Calculated properties

GGA-PBEsol run on In2B3P5 (space group Imm2, No. 44) finished: bulk modulus K = 98 GPa
PET-OMAD-S (machine-learned potential) run on In5P2As2Sb (space group Imm2, No. 44) finished: Voigt–Reuss–Hill shear modulus = 24.61 GPa, VRH Young's modulus = 64.16 GPa, Poisson's ratio ν_H in the Hill approximation = 0.304, hardness (Vickers, empirical estimate) = 3.716 GPa, isotropic aggregate V_P = 4.043 km/s, transverse wave speed c_T in a polycrystalline solid = 2.147 km/s